Computed values

r2SCAN gives a neutral vacant germanium site (site 5 of 5) in Ge$_9$Sn (I$\bar{4}$m2) (supercell of 30 atoms) a mean density of states in a window of roughly ±0.4 eV centred on E$_F$ of 0.185 states/eV per atom. HISS predicts that cubic perovskite BaMoO$_3$ has a mean density of states in a window of roughly ±0.4 eV centred on E$_F$ of 0.312 states/eV per atom.